Simulation summary

Cd2PdCuP2 (space group P-6m2) by hybrid DFT (HSE06) (remark: without LO-TO splitting) -> top optical phonon 341 cm⁻¹
LaTi2Ge4 (space group I4/mmm, tetragonal) by DFT-PBEsol -> resistivity at 300 K 47.4 μΩ cm
Rh2ZnMg (space group P4/mmm, tetragonal) by DFT (r2SCAN) -> resistivity times mean free path, ρλ (in the basal plane) 7.386 10⁻¹⁶ Ω m², resistivity times mean free path, ρλ (along c) 9.615 10⁻¹⁶ Ω m²
BaFeAsO6 (space group P312, trigonal), lattice parameters set to BaRuAsO6 values by PBEsol+U -> largest spin moment on one atom 3.019 μB
wolframite-type GaTaO4 (space group P2/c) by TASK -> mean electron mass 0.95 electron masses
Ta2Rh2In (space group I4/mmm, tetragonal) by DFT (r2SCAN) -> lattice constant a 3.136 Å, lattice constant c 17.16 Å, density 13.43 g/cm³, mean distance to the nearest neighbour 2.717 Å
K4OI2 (space group I4/mmm, tetragonal) by MS-PBEl -> volume 37.9 Å³ per atom
Pb2SnSe2Te (space group P-3m1, trigonal), (10-10)-plane biaxial strain: +4.5% by r²SCAN+SOC -> volume 31.7 Å³ per atom
Cd3Hg3Se5Te (space group P3m1, trigonal), (10-10)-plane biaxial strain: -1% by DFT-PBEsol -> lowest optical phonon at the zone centre (negative if imaginary) 15.01 cm⁻¹
BiCrF6 (space group R-3, rhombohedral) by PBEsol+U -> volume 14.1 Å³ per atom
Cu2CdSiS2Se2 (space group Fmm2), at 1 GPa by DSH -> calculated band gap 2.41 eV
Ir5Al4Ge (space group P4/mmm, tetragonal), [110] axis strained uniaxially by -2% by DFT (r2SCAN) -> lowest optical phonon at the zone centre (negative if imaginary) 29.23 cm⁻¹